Formula, Symmetry, Theory, Result
tetragonal HfZrMoPt, #99, r²SCAN, interband ε2 (0.5 eV) 54; interband ε2 (0.75 eV) 51; interband ε2 (1 eV) 39; interband ε2 (1.25 eV) 33; interband ε2 (1.5 eV) 30; interband ε2 (2 eV) 24
cubic GaHf4S8, #216, r²SCAN, interband ε2 (0.5 eV) 30; interband ε2 (0.75 eV) 18; interband ε2 (1 eV) 6.9; interband ε2 (1.25 eV) 4.5; interband ε2 (1.5 eV) 1.7; interband ε2 (2 eV) 1.4
monoclinic Ag3In, #12, r²SCAN, interband ε2 (3 eV) 5.9; interband ε2 (5 eV) 3.1
rhombohedral Rb8PaO6, #148, r²SCAN+rVV10, interband ε2 (0.5 eV) 0.00; interband ε2 (0.75 eV) 0.00; interband ε2 (1 eV) 0.04; interband ε2 (1.25 eV) 0.18; interband ε2 (1.5 eV) 0.19; interband ε2 (2 eV) 0.47
orthorhombic Rh2IrPt, #47, r²SCAN, interband ε2 (0.5 eV) 319; interband ε2 (0.75 eV) 126; interband ε2 (1 eV) 71; interband ε2 (1.25 eV) 54; interband ε2 (1.5 eV) 43; interband ε2 (2 eV) 30
Y2ScAs2, P4/mbm, r²SCAN, interband ε2 (3 eV) 12; interband ε2 (5 eV) 11
NiAs-type PtSb, #194, r²SCAN, interband ε2 (3 eV) 7.7; interband ε2 (5 eV) 8.2
cubic Cr3IrN, #221, r²SCAN, interband ε2 (0.5 eV) 44; interband ε2 (0.75 eV) 53; interband ε2 (1 eV) 38; interband ε2 (1.25 eV) 33; interband ε2 (1.5 eV) 30; interband ε2 (2 eV) 24
tetragonal Ca2IrC, #123, r²SCAN, interband ε2 (0.5 eV) 8.5; interband ε2 (0.75 eV) 9.4; interband ε2 (1 eV) 11; interband ε2 (1.25 eV) 6.1; interband ε2 (1.5 eV) 6.7; interband ε2 (2 eV) 8.1
monoclinic Zr2Ir2Ga, #15, r²SCAN, interband ε2 (0.5 eV) 65; interband ε2 (0.75 eV) 49; interband ε2 (1 eV) 41; interband ε2 (1.25 eV) 29; interband ε2 (1.5 eV) 24; interband ε2 (2 eV) 22
Ba2RhPtBi4, Amm2, r²SCAN+rVV10, interband ε2 (0.5 eV) 45; interband ε2 (0.75 eV) 31; interband ε2 (1 eV) 27; interband ε2 (1.25 eV) 23; interband ε2 (1.5 eV) 18; interband ε2 (2 eV) 14
W2Mn3Si, P63/mmc, r²SCAN, interband ε2 (0.5 eV) 107; interband ε2 (0.75 eV) 72; interband ε2 (1 eV) 44; interband ε2 (1.25 eV) 41; interband ε2 (1.5 eV) 36; interband ε2 (2 eV) 30
tetragonal Mn2CoInN, #123, r²SCAN, interband ε2 (0.5 eV) 50; interband ε2 (0.75 eV) 33; interband ε2 (1 eV) 31; interband ε2 (1.25 eV) 25; interband ε2 (1.5 eV) 25; interband ε2 (2 eV) 16
NdTe, Fm-3m, r²SCAN+rVV10, interband ε2 (3 eV) 2.6; interband ε2 (5 eV) 9.3
tetragonal CrTiN, #129, r²SCAN, interband ε2 (0.5 eV) 28; interband ε2 (0.75 eV) 41; interband ε2 (1 eV) 32; interband ε2 (1.25 eV) 24; interband ε2 (1.5 eV) 16; interband ε2 (2 eV) 23
tetragonal Mg2Pt5GaB2, #127, r²SCAN, interband ε2 (3 eV) 10; interband ε2 (5 eV) 6.6
hexagonal BaTl2, #194, r²SCAN, interband ε2 (3 eV) 13; interband ε2 (5 eV) 3.9
hexagonal Hf6CoSi2, #189, r²SCAN, interband ε2 (3 eV) 15; interband ε2 (5 eV) 8.8
Ni3AgSi6, R-3m, r²SCAN, interband ε2 (0.5 eV) 18; interband ε2 (0.75 eV) 19; interband ε2 (1 eV) 16; interband ε2 (1.25 eV) 18; interband ε2 (1.5 eV) 20; interband ε2 (2 eV) 19
ScCo4Ge6, I-42m, r²SCAN, interband ε2 (3 eV) 18; interband ε2 (5 eV) 15
monoclinic Y4PdPt3, #6, r²SCAN, interband ε2 (3 eV) 13; interband ε2 (5 eV) 7.6
Tm3Ni6Al2, Im-3m, r²SCAN, interband ε2 (3 eV) 9.5; interband ε2 (5 eV) 6.1
orthorhombic Sc3Au4Ge2Si2, #71, r²SCAN, interband ε2 (0.5 eV) 40; interband ε2 (0.75 eV) 22; interband ε2 (1 eV) 21; interband ε2 (1.25 eV) 19; interband ε2 (1.5 eV) 21; interband ε2 (2 eV) 23
orthorhombic V2W5Mo, #55, r²SCAN, interband ε2 (0.5 eV) 33; interband ε2 (0.75 eV) 31; interband ε2 (1 eV) 35; interband ε2 (1.25 eV) 35; interband ε2 (1.5 eV) 32; interband ε2 (2 eV) 24